DFT results

We ran transition-state theory on RPBE with r2SCAN+rVV10's prefactor on a lone Au adatom on 3% biaxially compressed Al(111) (remark: not checked against measurements) and found that its k_hop per path along the easiest direction (T = 25 °C) is 1.5e+10 s⁻¹ and its k_hop per path along the easiest direction (T = 100 °C) is 3.7e+10 s⁻¹.
We ran transition-state theory on r2SCAN+rVV10 with PBEsol's prefactor on a Zr monomer on Rh(111) (remark: this method missed its lab check on barriers; the slab's magnetism may be an artefact) and found that its k_hop per path along the easiest direction (T = 25 °C) is 2e+07 s⁻¹, its k_hop per path along the easiest direction (T = 100 °C) is 2.1e+08 s⁻¹, its k_hop per path along the easiest direction (T = 250 °C) is 3e+09 s⁻¹ and its k_hop per path along the easiest direction (T = 400 °C) is 1.3e+10 s⁻¹.
When a single Ru adatom on 1.5% biaxially tensile-strained Au(111) is calculated with transition-state theory on PBEsol with r2SCAN+rVV10's prefactor (remark: not checked against measurements), the k_hop per path along the easiest direction (T = 25 °C) is 3.6e+10 s⁻¹ and the k_hop per path along the easiest direction (T = 100 °C) is 8.5e+10 s⁻¹.
When a single Ti adatom on Ni(111) under 1.5% of biaxial compression is calculated with transition-state theory on RPBE (remark: not checked against measurements; only a scale, as the barrier is under 3 kT), the k_hop per path along the easiest direction (T = 250 °C) is 2.6e+11 s⁻¹ and the k_hop per path along the easiest direction (T = 400 °C) is 4.5e+11 s⁻¹.
We ran transition-state theory on RPBE with PBEsol's prefactor on an Ag monomer on W(211) (remark: the same calculation in r2SCAN+rVV10 missed its lab check on barriers) and found that its k_hop per path along the easiest direction (T = 25 °C) is 3e+08 s⁻¹, its k_hop per path along the easiest direction (T = 100 °C) is 1.5e+09 s⁻¹, its k_hop per path along the easiest direction (T = 250 °C) is 9.8e+09 s⁻¹ and its k_hop per path along the easiest direction (T = 400 °C) is 2.7e+10 s⁻¹.
We ran transition-state theory on RPBE with r2SCAN+rVV10's prefactor on a lone Pt adatom on 3% biaxially compressed Cu(110) (remark: not checked against measurements; the adatom is metastable, as it's lower once it enters or rearranges the surface) and found that its k_hop per path along the easiest direction (T = 25 °C) is 73000 s⁻¹, its k_hop per path along the easiest direction (T = 100 °C) is 2.3e+06 s⁻¹, its k_hop per path along the easiest direction (T = 250 °C) is 1.1e+08 s⁻¹ and its k_hop per path along the easiest direction (T = 400 °C) is 9.9e+08 s⁻¹.
We ran transition-state theory on r2SCAN+rVV10 on a single Pd atom adsorbed on clean TaC(100) (remark: this method missed its lab check on barriers) and found that its k_hop per path along the easiest direction (T = 25 °C) is 1.4e+06 s⁻¹, its k_hop per path along the easiest direction (T = 100 °C) is 1.8e+07 s⁻¹, its k_hop per path along the easiest direction (T = 250 °C) is 3.2e+08 s⁻¹ and its k_hop per path along the easiest direction (T = 400 °C) is 1.6e+09 s⁻¹.
We ran transition-state theory on RPBE with r2SCAN+rVV10's prefactor on a Cu monomer on Os(0001) (remark: the same calculation in r2SCAN+rVV10 missed its lab check on barriers; only a scale, as the barrier is under 3 kT) and found that its k_hop per path along the easiest direction (T = 250 °C) is 1.2e+11 s⁻¹ and its k_hop per path along the easiest direction (T = 400 °C) is 2.3e+11 s⁻¹.
When a Cr monomer on Ru(10-10) is calculated with transition-state theory on r2SCAN+rVV10 with PBEsol's prefactor (remark: this method missed its lab check on barriers; the slab's magnetism may be an artefact; only a scale, as the barrier is under 3 kT), the k_hop per path along the easiest direction (T = 400 °C) is 2.9e+11 s⁻¹.
When a single Pb adatom on Si(111), with one Cl on each top Si atom is calculated with transition-state theory on rev-vdW-DF2 with r2SCAN+rVV10's prefactor (remark: the same calculation in r2SCAN+rVV10 missed its lab check on barriers), the k_hop per path along the easiest direction (T = 25 °C) is 5.5e+06 s⁻¹, the k_hop per path along the easiest direction (T = 100 °C) is 7.6e+07 s⁻¹, the k_hop per path along the easiest direction (T = 250 °C) is 1.5e+09 s⁻¹ and the k_hop per path along the easiest direction (T = 400 °C) is 7.8e+09 s⁻¹.
We ran transition-state theory on RPBE with PBEsol's prefactor on a single Na adatom on Pd(111) (remark: the same calculation in r2SCAN+rVV10 missed its lab check on barriers; the slab's magnetism may be an artefact; only a scale, as the barrier is under 3 kT) and found that its k_hop per path along the easiest direction (T = 25 °C) is 6.2e+11 s⁻¹, its k_hop per path along the easiest direction (T = 100 °C) is 7.1e+11 s⁻¹, its k_hop per path along the easiest direction (T = 250 °C) is 8.5e+11 s⁻¹ and its k_hop per path along the easiest direction (T = 400 °C) is 9.3e+11 s⁻¹.
When a single B atom adsorbed on clean TiC(100) is calculated with transition-state theory on RPBE with r2SCAN+rVV10's prefactor (remark: the same calculation in r2SCAN+rVV10 missed its lab check on barriers), the k_hop per path along the easiest direction (T = 25 °C) is 6.6e-12 s⁻¹, the k_hop per path along the easiest direction (T = 100 °C) is 5.8e-07 s⁻¹, the k_hop per path along the easiest direction (T = 250 °C) is 0.26 s⁻¹ and the k_hop per path along the easiest direction (T = 400 °C) is 370 s⁻¹.
We ran transition-state theory on HSE06//r2SCAN+rVV10 with r2SCAN+rVV10's prefactor on a single Ga adatom on monolayer 1T-SnS2 (remark: the same calculation in r2SCAN+rVV10 missed its lab check on barriers; the program warned about an electronic state; may depend on the cell and k-mesh; only a scale, as the barrier is under 3 kT) and found that its k_hop per path along the easiest direction (T = 250 °C) is 1.1e+11 s⁻¹ and its k_hop per path along the easiest direction (T = 400 °C) is 2e+11 s⁻¹.
When a lone Mn adatom on biaxially stretched single-layer MoS2 (1.5% tensile strain) is calculated with transition-state theory on HSE06//r2SCAN+rVV10 with r2SCAN+rVV10's prefactor (remark: the same calculation in r2SCAN+rVV10 missed its lab check on barriers; the program warned about an electronic state; may depend on the cell and k-mesh; assumes that the spin changes freely along the path; functionals disagree on its spin), the k_hop per path along the easiest direction (T = 25 °C) is 2.6e+08 s⁻¹, the k_hop per path along the easiest direction (T = 100 °C) is 1.7e+09 s⁻¹, the k_hop per path along the easiest direction (T = 250 °C) is 1.4e+10 s⁻¹ and the k_hop per path along the easiest direction (T = 400 °C) is 4.7e+10 s⁻¹.
When a Cu monomer on Mo(211) is calculated with transition-state theory on PBEsol with r2SCAN+rVV10's prefactor (remark: the same calculation in r2SCAN+rVV10 missed its lab check on barriers), the k_hop per path along the easiest direction (T = 25 °C) is 8e+06 s⁻¹, the k_hop per path along the easiest direction (T = 100 °C) is 1e+08 s⁻¹, the k_hop per path along the easiest direction (T = 250 °C) is 1.8e+09 s⁻¹ and the k_hop per path along the easiest direction (T = 400 °C) is 9e+09 s⁻¹.
We ran transition-state theory on RPBE with r2SCAN+rVV10's prefactor on a single Ta atom adsorbed on clean NiAl(110) (remark: the same calculation in r2SCAN+rVV10 missed its lab check on barriers) and found that its k_hop per path along the easiest direction (T = 25 °C) is 3.3 s⁻¹, its k_hop per path along the easiest direction (T = 100 °C) is 1000 s⁻¹, its k_hop per path along the easiest direction (T = 250 °C) is 700000 s⁻¹ and its k_hop per path along the easiest direction (T = 400 °C) is 2.6e+07 s⁻¹.